| Formula | Space group | System | Method | Remark | Highest-frequency Γ mode without LO–TO splitting [cm-1] | observed |
|---|---|---|---|---|---|---|
| BaTiP2S8 | P-3 | - | GGA-PBEsol | without LO-TO splitting | 597 | - |
| MoAlSi | Fdd2 | - | HSE | without LO-TO splitting | 457 | - |
| MnTiF6 | Fm-3m | +2% uniaxial strain along [111], other dimensions held | HSE | without LO-TO splitting | 648 | - |
| ordered Cs2Te0.5Se0.5S2 | Cm | - | r²SCAN | without LO-TO splitting | 373 | - |
| ordered In0.6Ga0.4P0.4Sb0.6 | R3m | - | GGA-PBEsol | without LO-TO splitting | 328 | - |
| Ti2MoAlN2 | Imm2 | under 16 GPa | GGA-PBEsol | without LO-TO splitting | 730 | - |
| GeSb3 | R-3m | - | optB88-vdW | without LO-TO splitting | 162 | - |
| ordered Cs0.5K0.5H | R3m | in the CsRbH2 lattice | r²SCAN | without LO-TO splitting | 707 | - |
| BaCdGa | P6_3/mmc | - | GGA-PBEsol | without LO-TO splitting | 145 | - |
| NiCu | Pm-3m | - | LDA | without LO-TO splitting | 284 | - |
| BAlAs2 | Pmm2 | +1.5% biaxial strain in the (001) plane | GGA-PBEsol | without LO-TO splitting | 612 | - |
| Mo2CP | P63/mmc | - | GGA-PBEsol | without LO-TO splitting | 609 | - |
| LiBaAgVSe4 | I-4 | - | r²SCAN | without LO-TO splitting | 333 | - |
| Ca3PdAg2 | P4/mmm | - | HSE | without LO-TO splitting | 210 | - |
| ZnAs2 | I4_122 | - | r²SCAN | without LO-TO splitting | 266 | - |
| α-GeTe | R3m | +1% [1-100] uniaxial strain | r²SCAN | without LO-TO splitting | 155 | unstrained GeTe (rhombohedral, R3m): highest zone-centre phonon 122 cm⁻¹ (A1 mode, Raman) |